Formula  Space group  Case  Functional  Remark  Result  lab value
orthorhombic Na2ZnGeO4(010) surface  C2221  7.7 Å thick film  PBEsol  -  ionization potential (IP) 4.91 eV  -
Pb2O3  Cmcm  (010) surface, 22.2 Å film  vdW-DF2  -  CBM depth below vacuum 4.29 eV  -
GaAlAs2  Cm  Si substituting for As (site 2 of 6), 16.7% Si  PBE  -  theoretical largest E_g near the Fermi energy 0.717 eV; theoretical energy gap between occupied and unoccupied states 0.000 eV  -
moncheite (platinum ditelluride)  -  neutral Te antisite on the Pt site, 27-atom supercell, Te-rich conditions  PET-OMAD-S (machine-learned potential)  -  defect formation energy 0.47 eV  -
cubic nickel disilicide(111) surface  Fm-3m  6.3 Å thick film  PBEsol  -  WF 4.63 eV  NiSi2 (Fm-3m): work function 5.03 eV
tetragonal ordered Mg0.5Cd0.5Se  I-42d  neutral Mg monovacancy, relative to the pure elements, supercell of 32 atoms  PBEsol  -  defect formation energy 4.91 eV  -
rutile MoO2  P42/mnm  (001) surface, 6.7 Å film  LDA  doubtful  shortest nearest-neighbor distance 1.859 Å  -
K2PtCl6-type rubidium hexachlorotitanate(IV)  -  (111) facet, 17.7 Å thick film  PBE  -  average distance from each atom to its closest neighbor 2.625 Å; z_max − z_min of the slab's atomic positions 14.63 Å; shortest nearest-neighbor distance 2.344 Å  -